Computed values

r²SCAN+rVV10 gives YPtBi (space group F-43m) a density of 11.01 g/cm³, an energy above competing phases of -160 meV/atom, a cohesive energy of 5.49 eV/atom and a states at Fermi level of 0.01 per eV per atom. r²SCAN+rVV10 gives Si2Se3 (space group P-1) a volume of 29 Å³/atom.